Calculated properties

Crystal, Symmetry, Functional, Result
Sn3SiGe, R3m, DFT (r2SCAN), frequency of the highest optical mode at Γ in the computed cell 358.7 cm⁻¹; formation energy referenced to the R3m phases of Sn3Ge2 and Sn3Si2 2.779 meV/atom
Sr2Ag2AsPO8, Amm2, hybrid DFT (HSE06), frequency of the highest optical mode at Γ in the computed cell 1039 cm⁻¹; formation energy referenced to the Cmcm phases of SrAgAsO4 and SrAgPO4 3.743 meV/atom
PdPtNi2GeSi, P4mm, MACE-MPA-0 (machine-learned potential), frequency of the highest optical mode at Γ in the computed cell 393.7 cm⁻¹; formation energy referenced to the P4mm phases of Pt2Ni2GeSi and Pd2Ni2GeSi -11.70 meV/atom
MoWO3, R3c, DFT (r2SCAN), frequency of the highest optical mode at Γ in the computed cell 728.4 cm⁻¹; formation energy referenced to the R-3c phases of Mo2O3 and W2O3 -11.85 meV/atom